DFT results

[r2SCAN+rVV10] Ce:HfO2 (monoclinic P21/c, 12.5% cation substitution, dopants clustered on adjacent sites), stress-free, Hf28Ce4O64 cell: effective coordination number of Ce = 6.7, mean bond length of Ce = 2.250 Å, effective coordination number of Hf = 6.7, mean bond length of Hf = 2.132 Å, effective coordination number of O = 3.4, mean bond length of O = 2.145 Å
[r2SCAN+rVV10] tetragonal (P42/nmc) ZrO2 doped with 18.8 at.% Ce (cation basis), stress-free, one quasi-random Zr26Ce6O64 cell: effective coordination number of Ce = 7.6, mean bond length of Ce = 2.302 Å, effective coordination number of Zr = 6.7, mean bond length of Zr = 2.163 Å, effective coordination number of O = 3.4, mean bond length of O = 2.187 Å